{"compound": "yttrium gold oxide (Y7AuO12)", "space_group": "P1", "system": "short dopant–dopant distance", "method": "PBE0", "calculated largest eigenvalue gap in the neighborhood of the Fermi level [eV]": 4.123, "calculated E_LUMO − E_HOMO [eV]": 4.123}
{"compound": "BaZnCO3F2", "space_group": "P6_3/m", "method": "evGW@r2SCAN", "calculated largest eigenvalue gap in the neighborhood of the Fermi level [eV]": 8.905, "calculated E_LUMO − E_HOMO [eV]": 8.905}
{"compound": "rubidium titanium bromide (Rb2TiBr6)", "space_group": "Fm-3m", "system": "point defect In_Ti, 1-in-4 replacement", "method": "HSE", "remark": "doubtful: the moment doesn't fit the electron count, so bands are partly filled on this k-mesh", "calculated largest eigenvalue gap in the neighborhood of the Fermi level [eV]": 2.522, "calculated E_LUMO − E_HOMO [eV]": 0.000, "net spin magnetic moment per cell [μB]": 0.500, "highest spin moment of any atom [μB]": 0.042}
{"compound": "magnesium cadmium mercury selenide (MgCd2HgSe4)", "space_group": "I-42m", "system": "point defect Ga_Mg, with 12.5% gallium", "method": "MVS", "calculated largest eigenvalue gap in the neighborhood of the Fermi level [eV]": 1.852, "calculated E_LUMO − E_HOMO [eV]": 0.000}